Calculated properties

Formula & Symmetry & System & Theory & Result \\
\hline
(310)-oriented TaW surface & C2/m, #12 & TaW-terminated, with TaW beneath & DFT-r2SCAN & outer atoms move out from slab middle (Ta) -0.01 Å; outer atoms move out from slab middle (W) -0.11 Å \\
(100)-oriented VRhAs surface & Pnma, #62 & V-terminated, with Rh beneath & DFT-r2SCAN & outer atoms move out from slab middle (V) -0.44 Å \\